Computed values

r2SCAN run on silicon carbide (No. 24), under 15 GPa pressure finished: longest distance from C to its first shell of neighbours = 1.586 Å, change in volume = -6.724 %
r2SCAN run on aluminum tetraoxycarbide (No. 36), under uniaxial strain of -2% in the [010] direction finished: longest distance from C to its first shell of neighbours = 1.951 Å, mean transverse strain = 0.529 %